According to Tersoff (force field), GeSi (Pmm2) has a volume of 21.3 Å³ per atom.
At the PBE+D3(BJ) level, γ-InSe (pressurized to 4.5 GPa) shows a change in cell volume of -10.73 %.
At the mBJ level, GaInN$_{2}$ (R3m) shows a hole effective mass m$_{h}$* harmonically averaged over directions of 0.411 m0.
According to PBE, GeSi$_{3}$W$_{2}$ (Imma) has an average DOS within approximately ±0.4 eV of the Fermi level of 0.173 states/eV per atom.